{"formula": "InGa2AlO6", "sg": "Cm", "case": "+0.8% isotropic strain within the (001) plane", "xc": "GGA-PBEsol", "distance from Al to its farthest first-shell neighbor [Å]": 1.817, "relative change in the (001) interplanar spacing [%]": -0.487}